With LAK on r2SCAN geometries, we obtain for an O atom (neighbours Ga at 1.83 Å (which has 4 O), Zn at 1.90 Å (3 O), In at 2.10 Å (5 O); 2.88 Å from the defect) at an O vacancy (charge +2; the missing O was bonded to 2 Ga and 1 Zn; nearest metals Ga at 2.5 Å, Ga at 2.9 Å, Zn at 3.0 Å, Ga at 3.6 Å and In at 3.8 Å) in low-density a-InGaZnO<sub>4</sub> (ρ = 4.75 g/cm³) (remark: such values missed their lab check; a learned potential made the glass) a ¹⁷O quadrupole coupling C_Q (eQV_zz/h) of 5.58 MHz and an EFG tensor asymmetry of 0.57.